First-principles data

We ran rev-vdW-DF2 on the reaction Ir(C2H4)2(acac)* → Ir(C2H4)(acac)* + C2H4* on Ir(211) precovered with 4.4 Al per nm² (1.82 nm² cell, acac: acetylacetonate) (remark: DFT didn't follow the whole path) and found that its Ir-C bond length in the transition state (breaking bond) is 2.96 angstrom, its imaginary frequency of the transition state (magnitude, rigid slab) is 99 cm^-1 and its net Bader charge on the adsorbate in the activated complex is -2.12 e.

We ran ωB97M-V//ωB97X-D3(BJ) on electron-impact dissociative attachment of TaFCl4 gas forming TaCl4 and F⁻ (remark: not checked against measurements) and found that its thermodynamic threshold energy at 0 K is 1.94 eV.

We ran RPBE on rescaled r2SCAN geometries on oxygen trapped by the nitrogen vacancy in Ta2N (P-31m) (lowest-energy N site, O coordinated by 6 Ta, vacancy formation energy included, O referenced to O2 gas and N to the pure element) (remark: not checked against measurements) and found that its solution energy E_sol excluding zero-point energy is -0.25 eV and its ΔE_sol (with r2SCAN ZPE correction) is -0.21 eV.

We ran transition-state theory on r2SCAN+rVV10 on the reaction C3H9Si* + H2O → C3H10OSi + H* at a full inhibitor layer of (dimethylamino)trimethylsilane (bound by SiMe3(NMe2) + H* → SiC3H9* + C2H7N; 2.7 per nm²) on Mo native oxide, modeled as a-MoO3 with 4.1 OH/nm² (surface cell area 1.46 nm², p = 10 Pa) (remark: this method missed its lab check on layers' densities and losses; an approximate top, which may be no true saddle; one patch of a glass that a learned potential made; with estimated vibrations) and found that its log10 of the prefactor of the reaction from the adsorbed state in s⁻¹ at 250 °C is 11.9 and its log10 k_fwd (k_fwd in s⁻¹, adsorbed reactant) at 250 °C is -0.1.

We ran rev-vdW-DF2 on the dissociation of adsorbed SiF(CH3)3 into adsorbed Si(CH3)3 and F on Mo(110) (remark: this method missed its lab check) and found that its ETS − EIS, with the adsorbed reactant as initial state is 0.63 eV and its transition-state energy referenced to the vapour-phase reactant is 0.09 eV.

We ran ωB97X-D3(BJ) on gaseous InCl3(OMe2)⁻ (doublet, anion of: trichloro(dimethyl ether)indium) and found that its largest chlorine–indium–oxygen bond angle is 82 deg.

When B on the Si site in 3C-SiC (F-43m) (3C polytype, charge 0, spin 1/2, about C3v symmetry, nucleus: Si with 4 C at 1.88 to 1.91 Å, 4.9 Å from the atom with the most spin, mean of 3 alike) is calculated with hybrid DFT (HSE06), the spin-up minus spin-down electron count in the atom's Voronoi cell is 0.009 electrons, the l = 0 projected spin population in the atom's PAW sphere is 0.001 electrons, the p-projected spin magnetization within the atom's PAW sphere is 0.006 electrons and the d-projected spin magnetization within the atom's PAW sphere is 0.002 electrons.

When interstitial S in AlCo (Pm-3m) (most favorable position, S surrounded by 4 Co and 2 Al atoms, with respect to S in gaseous S2) is calculated with r2SCAN+rVV10 on rescaled r2SCAN geometries (remark: not checked against measurements; run without spin, though r2SCAN would give the crystal moments; the small cell strains the interstitial, raising its energy), the solution energy E_sol excluding zero-point energy is 5.27 eV and the ΔE_sol (with r2SCAN ZPE correction) is 5.33 eV.

We ran r2SCAN on r2SCAN+rVV10 geometries on a surface O atom (bonded to O and 3 Zr; 2.4 Å below the adsorbate-free surface's top heavy atom) beside reacted XeF2 (split into Xe (on Zr) and 2 × F (on Zr)) on bare (-111) surface of monoclinic ZrO2 (surface concentration Γ = 0.75 nm⁻²) (remark: other products may be lower) and found that its Bader charge on O in the ground state is -0.76 e and its final-state Bader charge of O, including the core-hole charge is -0.45 e.

When the reaction N-H* + Si2Cl6 → N-SiCl3* + SiHCl3 (first ligand exchange; SiCl3 = trichlorosilyl) on β-Si3N4(0001) surface with 6.0 NH2/nm² and 6.0 NH/nm² (surface supercell of 1.50 nm²) is calculated with HSE06-D3(BJ)//r2SCAN+rVV10 (remark: r2SCAN+rVV10 missed its lab check on barriers; a higher saddle may lie on the way), the ΔE‡ measured from the infinitely separated reactants is 0.18 eV and the reverse barrier from the adsorbed products is 2.08 eV.

When an O atom (bonded to 1 In, 1 Ga and 1 Zn; 2.68 Å from the defect) at an O vacancy holding one H (charge -1; as H on metal; the missing O was bonded to 1 In, 1 Ga and 2 Zn; nearest metals Ga at 1.9 Å, Zn at 2.0 Å, In at 2.2 Å, Zn at 2.7 Å and Ga at 3.5 Å) in low-density non-crystalline InGaZnO4 (mass density 5.53 g/cm³) is calculated with LAK on r2SCAN geometries (remark: such values missed their lab check; a learned potential made the glass; it may ionize in a larger cell; metals trap two of the electrons, and in HSE06 such forms are almost never as stable as charge +1), the C_Q(¹⁷O) is 5.28 MHz.

We ran RPBE//rev-vdW-DF2 on the dissociation of adsorbed HN(CH3)2 into adsorbed N(CH3)2 and H on Rh(111) (remark: not checked against measurements) and found that its ΔE_rxn (species adsorbed separately) is 0.37 eV.